First-principles data

Within HSE06 hybrid DFT, TaRu3Si2 [P4/mmm, No. 123] is found to have a N(E) within ~0.4 eV of EF of 0.389 states/eV per atom.

Silicon substituting for arsenic (Si(As)) (5-fold site) in ordered Hf0.5Zr0.5GeAs [P4mm, No. 99] (1 in 8) was studied in r2SCAN meta-GGA, where its N(E) within ~0.4 eV of EF equals 0.322 states/eV per atom.

Within r2SCAN meta-GGA, In substituting for Si in Co2HfSi2 [I4/mmm] (1 in 10) is found to have a N(E) within ~0.4 eV of EF of 0.506 states/eV per atom.

A neutral iridium vacancy (V(Ir)) (8-fold site) in Ir2Ni3Cu3Al8 [P4mm, No. 99] (32-atom cell) was studied in HSE06 hybrid DFT, where its N(E) within ~0.4 eV of EF equals 0.231 states/eV per atom.

ZrNiCuZn [F-43m, No. 216] was studied in r2SCAN meta-GGA, where its N(E) within ~0.4 eV of EF equals 0.654 states/eV per atom.

A neutral arsenic vacancy (V(As)) (next to 2 Ni, 2 Pd and 3 Zr) in Zr3PdNi3As4 [Pm, No. 6] (33-atom cell) was studied in TM, where its N(E) within ~0.4 eV of EF equals 0.485 states/eV per atom.

Within r2SCAN meta-GGA, a neutral magnesium antisite on the platinum site (Mg(Pt)) (next to 4 Al and 8 Pt) in MgPt6Al [P4/mmm, No. 123] (32-atom cell) is found to have a N(E) within ~0.4 eV of EF of 0.605 states/eV per atom.

A neutral aluminum vacancy (V(Al)) (next to 6 Al, 3 Cu and 3 Ni) in NiCuAl3 [R3m, No. 160] (35-atom cell) was studied in N12, where its N(E) within ~0.4 eV of EF equals 0.384 states/eV per atom.